rMS-RPBEl predicts that tantalum substituting for hafnium (Ta_Hf) (3-fold site) in hexagonal Hf4BiAsP2 (P-6m2, No. 187) (1 in 16) (remark: doubtful: it includes the strain energy of another functional's geometry) has a ΔE_sub of 1.31 eV.
r²SCAN predicts that the (110) surface plane of cubic RuFeIrSi (F-43m, No. 216) (6.2 Å film) has a magnetic moment per atom of 1.04 μB per atom.
GGA-PBEsol gives the (110) surface plane of orthorhombic TaRu (Cmmm, No. 65) (9.0 Å film) a specific surface energy of 2.37 J m-2.
r²SCAN gives the (010) surface plane of monoclinic Hf2CuGe (P21/m, No. 11) (5.6 Å film) a work function Φ of 3.86 eV.
SCAN+rVV10 gives a neutral tellurium self-interstitial (Te_i) in rhombohedral Sn4S6SeTe (R3m, No. 160) (24-atom cell, from the pure elements) (remark: doubtful: it includes the strain energy of another functional's geometry) a defect formation energy of 1.38 eV.
rev-vdW-DF2 predicts that hexagonal Y8Ru (P-62m, No. 189) has a DOS near E_F (about ±0.4 eV) of 1.292 states/eV per atom.
r2SCAN+rVV10 gives the (110) surface plane of orthorhombic Rb2PdCl3I (Amm2, No. 38) (10.3 Å film) an ionization potential of 5.25 eV.
r²SCAN gives lithium substituting for manganese (Li_Mn) in G-phase MnAl12 (1 in 4) a lattice parameter a of 7.449 Å, an average distance from the impurity site to the 12 nearest atoms of 2.734 Å and an atomic volume change ΔΩ/Ω_0 of 1.370 %.
r²SCAN gives a (010)-oriented film of FeCoSi (about 7 Å thick, with Hf for the outermost Co) (remark: doubtful) a work function Φ of 3.70 eV.
r²SCAN gives a neutral vacancy on the silver sublattice (V_Ag) in tetragonal Sc2MnAgC (P4/mmm, No. 123) (30-atom cell, from the pure elements) (remark: not the ground state) a defect formation energy of 1.93 eV.
BEEF-vdW gives zinc substituting for aluminum (Zn_Al) in cubic TiCu2Al (Fm-3m, No. 225) (1 in 8) a DOS near E_F (about ±0.4 eV) of 0.479 states/eV per atom.
HISS predicts that the (100) surface of FrAgF5 (C2/m) (13.3 Å film) has a DOS near E_F (about ±0.2 eV) of 0.059 states/eV per atom.
r2SCAN+rVV10 gives GaIn3N3As (Pm) a lattice parameter a of 5.902 Å, a cell parameter along the b axis of 3.549 Å, a cell length c of 6.452 Å, a mass density of 6.532 g cm⁻³, an average nearest-neighbour interatomic distance of 2.129 Å and an average distance between Ga and its 3 nearest neighbours of 2.019 Å.
HISS gives monoclinic Cd2HgTe3 (Cc, No. 9) a calculated minimum direct energy gap of 1.273 eV.
r2SCAN+D3(BJ)-ATM predicts that cadmium substituting for copper (Cd_Cu) in orthorhombic copper indium ditelluride (CuInTe2) (Pmn21, No. 31) (1 in 8) (remark: doubtful) has a ΔE_sub of -0.01 eV.
TM predicts that the (10-10) surface plane of rhombohedral FrKI2 (R-3m, No. 166) (9.0 Å film) has an E_vac − E_CBM of 2.46 eV.